DFT results

Task: estimate the HSE06 hybrid DFT result for ScLaP (space group I4/mmm).
Answer: formation energy per atom -1.17 eV/atom

Task: estimate the DFT (PBEsol) result for Hf3Ti2TaN6 (space group C2/m).
Answer: formation energy per atom -1.75 eV/atom

Q: What does DFT (PBEsol) give for Ga2Ag2SSe3 (space group C2)?
A: The formation energy per atom is -0.44 eV/atom.

Task: estimate the MS-PBEl result for Pd6FeCr (space group P4/mmm) (remark: doubtful: it includes the strain energy of another functional's geometry).
Answer: formation energy per atom -0.15 eV/atom

Task: estimate the HSE06 hybrid DFT result for RhZr4Ge (space group I422) (remark: doubtful: it includes the strain energy of another functional's geometry).
Answer: formation energy per atom -0.71 eV/atom

Task: estimate the MACE-MPA-0 (machine-learned potential) result for NbW5Mo4 (space group P4/mmm).
Answer: formation energy per atom -0.03 eV/atom

Task: estimate the DFT (PBEsol) result for Bi3SbO2S4 (space group Cm).
Answer: formation energy per atom -0.65 eV/atom

Q: What does DFT (PBEsol) give for Al4Pd2Sc3 (space group P-6)?
A: The formation energy per atom is -0.76 eV/atom.